According to MN12-SX, CsLiO₈BrCl (space group R3m, no. 160) has an E_onset (α = 10 μm⁻¹) of 7.000 eV, a reflectance (589 nm) of 5.553 %, a real part of the complex refractive index at 589 nm of 1.617, an absorption index k at 589 nm of 0.000, a real part of the complex refractive index at 193 nm of 1.832 and an absorption index k at 193 nm of 0.011. According to PBEsol, Y2MnRu2 (space group Immm) has a total magnetic moment per atom of 0.59 μB/atom. According to PBEsol, Sc₃GaAl₂N₆ (space group Cm, no. 8) (+1.6% uniaxial strain along [001]) has a calculated band-gap energy of 2.15 eV. At the mBEEF level, C8H18N2S4 (space group C2/m) (remark: doubtful: it includes the strain energy of another functional's geometry) shows a formation enthalpy of -0.14 eV atom⁻¹.